Task: estimate the MVS result for CaIrPtSi<sub>2</sub> (100) (#129) (8.2 Å film).
Answer: electron work function 4.08 eV

Q: What does PBEsol+DMFT give for YFe<sub>2</sub>Ga<sub>2</sub>C (#123)?
A: The max. long-lived d moment (PM state) is 0.451 Bohr magnetons and the highest instantaneous on-site magnetic moment of the d electrons is 1.787 Bohr magnetons.

Task: estimate the r2SCAN result for RhAl<sub>8</sub> (100) (#139) (8.4 Å film).
Answer: D(E) averaged from about 0.2 eV below to about 0.2 eV above E<sub>F</sub> 0.360 states/eV per atom

Q: What does HSE06 give for the neutral point defect V<sub>P</sub> (site 2 of 2) in ZrP (#160) (28-atom cell)?
A: The D(E) averaged from about 0.4 eV below to about 0.4 eV above E<sub>F</sub> is 0.280 states/eV per atom.

Task: estimate the r2SCAN result for PbSn<sub>4</sub>Se<sub>5</sub> (100) (#12) (18.3 Å film) (remark: doubtful: the cells may differ in a second way, such as a distortion that only some of them made, so their differences needn't come from the stated change).
Answer: surface energy per unit area 0.25 J m⁻²

Q: What does PET-OMat-S (machine-learned potential) give for GaAl<sub>2</sub>As<sub>2</sub>Sb (#44)?
A: The B<sub>0</sub> is 58 GPa.

Q: What does r2SCAN give for Hg substituting for In (site 3 of 3) in YIn6GaN8 (P-42m) (1 in 12)?
A: The energy of substitution is 3.46 eV.

Q: What does MN12-SX give for YCd<sub>2</sub>BiO<sub>6</sub> (#146) (remark: doubtful)?
A: The calculated widest band gap in the vicinity of the Fermi level is 2.700 eV.

Q: What does PET-OMAD-S (machine-learned potential) give for the neutral point defect Ru<sub>Mo</sub> in MoRu<sub>4</sub>Al<sub>3</sub> (#139) (32-atom cell, from the pure elements)?
A: The ΔE<sub>f</sub> is 1.40 eV.

Task: estimate the vdW-DF2 result for Ni<sub>5</sub>Ga<sub>4</sub>Al (101) (#123) (8.5 Å film).
Answer: electron work function 4.97 eV

Task: estimate the TPSS result for the neutral point defect V<sub>Te</sub> (next to 1 Be) in BeCd<sub>2</sub>HgTe<sub>4</sub> (#25) (32-atom cell, from the pure elements) (remark: doubtful: it includes the strain energy of another functional's geometry).
Answer: ΔE<sub>f</sub> 1.62 eV

Q: What does r²SCAN+D3(BJ) give for a neutral K vacancy in KNa2Ag3P2 (R-3m) (32-atom cell, from the pure elements) (remark: doubtful: it includes the strain energy of another functional's geometry)?
A: The ΔE<sub>f</sub> is 2.26 eV.

Q: What does PBEsol give for NbIrCo<sub>2</sub> (#123)?
A: The a is 3.721 Å and the cell parameter along the c axis is 3.661 Å.

Q: What does HSE06 give for the neutral point defect Cu<sub>Si</sub> in CaCu<sub>6</sub>Si<sub>2</sub> (#123) (36-atom cell, from the pure elements) (remark: doubtful: it includes the strain energy of another functional's geometry)?
A: The ΔE<sub>f</sub> is 1.00 eV.

Q: What does HSE06 give for the (100) surface of Pb4CdS5 (Immm) (8.2 Å film)?
A: The ionization potential is 5.13 eV.

Task: estimate the r²SCAN+rVV10 result for the point defect Ni<sub>Ru</sub> in WMoRu<sub>3</sub>Co<sub>3</sub> (#187) (1 in 9).
Answer: energy of substitution -0.15 eV

Task: estimate the HSEsol result for LaAg<sub>2</sub>Si<sub>2</sub> (#139).
Answer: calculated E<sub>g</sub> 0.00 eV

In experiments on bulk CdBr2 (R-3m), the band gap is 4.47 eV.
Task: estimate the HSE06@PBE result for a nanosheet of CdCl2-type CdBr<sub>2</sub> (5 layers).
Answer: calculated E<sub>g</sub>^dir 3.995 eV

Task: estimate the r²SCAN+SOC result for a neutral Te-on-Se antisite in Sc6PTe3Se2 (C2/m) (36-atom cell, from the pure elements) (remark: doubtful: it includes the strain energy of another functional's geometry).
Answer: ΔE<sub>f</sub> 1.22 eV

When ZnSe (phase not stated) is measured, the band gap is 2.7 eV (300 K, direct; zincblende and wurtzite not distinguished).
Task: estimate the TASK result for ZnSe (#8).
Answer: calculated widest band gap in the vicinity of the Fermi level 2.880 eV and calculated E<sub>LUMO</sub> − E<sub>HOMO</sub> 2.880 eV

Task: estimate the r2SCAN result for the neutral point defect V<sub>Ga</sub> (site 2 of 3) in HfFe<sub>6</sub>Ga<sub>6</sub> (#71) (26-atom cell, from the pure elements).
Answer: ΔE<sub>f</sub> 2.53 eV

Q: What does MACE-MPA-0 (machine-learned potential) give for the neutral point defect V<sub>O</sub> in Pb<sub>2</sub>AlTaO<sub>6</sub> (#148) (40-atom cell, from the pure elements) (remark: doubtful)?
A: The ΔE<sub>f</sub> is 4.95 eV.

Task: estimate the r²SCAN+SOC result for a nanosheet of TaMo<sub>4</sub>S<sub>10</sub> (#8) (1 layer).
Answer: D(E) averaged from about 0.2 eV below to about 0.2 eV above E<sub>F</sub> 0.200 states/eV per atom

Q: What does r2SCAN give for the neutral point defect V<sub>Ge</sub> (site 5 of 7) in Sn<sub>3</sub>Ge<sub>7</sub>Si<sub>2</sub> (#8) (36-atom cell)?
A: The average displacement of first-nearest-neighbor atoms away from the defect site is -0.519 Å and the maximum displacement of a host atom from its unrelaxed position is 2.156 Å.